Calculated properties

[r2SCAN+rVV10] Bi2Ac3Te [Immm]: theoretical band gap with spin-orbit coupling = 0.00 eV
[r2SCAN+U] BaFe(PO4)(OH) [P212121]: energy above hull = 7 meV/atom, density = 4.56 g/cm³
[r2SCAN+rVV10] Pb4SeBr6 [Imm2]: electrons per atom (filled shells, Pb 6s) = 2.0, band centre from the valence band top (filled shells, Pb 6s) = -6.92 eV, electrons per atom (filled shells, Pb 6p) = 1.4, electrons per atom (filled shells, Se 4p) = 4.6, band centre from the valence band top (filled shells, Se 4p) = -0.83 eV, electrons per atom (filled shells, Br 4p) = 5.4
[r²SCAN] Ga3CuZr2 [Cm]: volume = 16.8 Å³/atom
[r²SCAN] Tb3CuSiSe7 [P63]: shear modulus = 30.6 GPa, Young's modulus = 78.9 GPa, Poisson ratio = 0.29, density = 6.70 g/cm³, hydrostatic bulk modulus = 60.9 GPa, universal anisotropy index = 0.47 [experiment: density 6.595 g/cm³ (hexagonal, calculated from X-ray cell)]
[r²SCAN] Al12Cu7La2 [P-3]: shear modulus = 39.5 GPa, Young's modulus = 104 GPa, Poisson ratio = 0.32, density = 4.98 g/cm³, hydrostatic bulk modulus = 97.4 GPa, universal anisotropy index = 1.3
[r²SCAN] CuBaGe2 [R-3m]: mean Bader basin volume (Ba) = 28.1 Å³, mean Bader basin volume (Cu) = 16.6 Å³, mean Bader basin volume (Ge) = 23.4 Å³
[HSE06] TiMnS3 [R-3]: theoretical band gap = 1.50 eV